Formula & System & Method & Remark & Result \\
\hline
β-CSi & vacancy on the Si sublattice neighboring H at an interstitial site ($\mathrm{V_{Si}}$–$\mathrm{H_{i}}$), 3C polytype, charge -1, spin 1, about C3v symmetry, nucleus: C with 4 Si at 1.88 to 1.91 Å, 2.97 Å from the atom with the most spin, mean of 6 alike & HSE06 & - & isotropic HFCC for ¹³C 6.85 MHz; dipolar part of the ¹³C hyperfine interaction, (A∥ − A$_{iso}$)/2 1.76 MHz; Voronoi atomic spin population ρ 0.031 electrons; atomic s spin population ρ$_s$ (PAW sphere) 0.002 electrons; N$_p$↑ − N$_p$↓ in the atom's PAW sphere 0.018 electrons \\
gaseous ruthenium tetroxide (RuO4) & Ru atom (bonded to 4 O), isolated molecule & HSE06 ΔSCF on r2SCAN+rVV10 geometries & its lab check passed, but lacked some of these elements; its calibration, in a metal, may not carry over; functionals disagree widely; less sure for a transition metal in a compound & Ru 3d5/2 XPS binding energy on the vacuum scale with single-line experimental calibration 296.21 eV \\